Simulation summary

[DFT (PBE)] rhombohedral KGdOSe(11-20) slab [R3m], 7.7 Å film: ionization potential = 4.38 eV
[DFT (PBE)] thortveitite (scandium pyrosilicate) [C2/m], (110) slab, 15.4 Å film: ionization potential = 7.16 eV
[DFT (PBEsol)] trigonal B2NP(11-20) slab [P3m1], 4.3 Å film: ionization potential = 5.39 eV
[r2SCAN+D3(BJ)] In2TeSe [C2/m], sheet, 1 layer: ionization potential = 5.42 eV
[HSE06@PBE] InGa2Al3As6 [Cm], (010) surface, 18.3 Å film: ionization potential = 5.48 eV
[DFT (PBE)] MgZnSe2 [P63mc], (10-10) surface, 7.2 Å film: ionization potential = 5.93 eV
[HSE06@PBE] tetragonal disodium acetylide(110) slab [I41/acd], 11.9 Å film: ionization potential = 5.87 eV
[DFT-LDA] ScInO3 [R-3], (0001) surface, 19.4 Å film: ionization potential = 6.53 eV
[PBEsol+D3(BJ)] monoclinic Sn2Ge2C(010) slab [Cm], 7.9 Å film: ionization potential = 4.32 eV
[DFT-LDA] trigonal InBSb2(11-20) slab [P3m1], 8.1 Å film: ionization potential = 4.50 eV
[PBE+D3(BJ)] monoclinic HfSnS4 [C2/m], freestanding sheet, 1 layer: ionization potential = 6.53 eV
[DFT (PBE)] cubic strontium dihydride(110) slab [Fm-3m], 10.4 Å film: ionization potential = 3.25 eV
[optB88-vdW] trigonal platinum disulphide [P-3m1], freestanding sheet, 3 layers: ionization potential = 5.97 eV
[PBE+D3] orthorhombic Ba2CdAs2(100) slab [Cmc21], 9.1 Å film: ionization potential = 3.41 eV
[WC] wurtzite GaP [P63mc], (10-10) surface, 10.1 Å film: ionization potential = 5.30 eV; vs measured: GaP (F-43m): ionisation energy = 6.01 eV
[r2SCAN+D4] wurtzite magnesium telluride(11-20) slab, 9.2 Å film: ionization potential = 6.20 eV